Computed values

## Na6Cl5Br (Cmmm), -1% biaxial strain in the (010) plane
rev-vdW-DF2 results
hole mass (harmonic mean over directions): 1.302 m_e